Ge3Si (space group R3m) by WC → calculated min. direct gap 0.324 eV